DFT results

* Mo(110) with a terrace Cl density of 3.6 per nm², etch step *MoCl + *Cl → MoCl2(g) (the Mo is an adatom, and takes Cl from the terrace), lateral cell area of 1.12 nm²: rev-vdW-DF2//r2SCAN+rVV10 (remark: not checked against measurements; the open-shell product is less sure) ΔE_rxn including desorption of the products 5.92 eV, energy of the desorbed gaseous product relative to its adsorbed state 5.79 eV, desorption energy of the gas-phase product from its most stable adsorbed configuration found 6.15 eV
* clean Ru(0001) surface, reaction [C4H10O3P]H* + HfCl4 → [C4H10O3P]HfCl3* + HCl at a full inhibitor layer of butylphosphonic acid (bound by BuPO3H2 → PC4H10O3* + ½ H2; 5.7 per nm²), lateral cell area: 1.57 nm²: r2SCAN+rVV10 (remark: not checked against measurements; a chelated product may be lower; the reference layer relaxed to a lower form; the separated products may be too high) reaction energy to the fully separated products, referenced to the separated reactants 1.76 eV
* α-cristobalite SiO₂(101) with single silanols (one OH per surface Si) at 4.9 per nm², reaction O-SiMe2(NMe2)* + O3 → O-SiMe(NMe2)(CH2-OOOH)* (oxidant's insertion; following O-H* + SiMe2(NMe2)2 → O-SiMe2(NMe2)* + HNMe2; the grafted Si is bonded to one O of the surface), 1.63 nm² slab cell: rev-vdW-DF2//r2SCAN+rVV10 (remark: not checked against measurements) reaction energy relative to the separated reactants -1.47 eV, reaction energy ΔE, separated reactants → product, at the most favorable site found -1.81 eV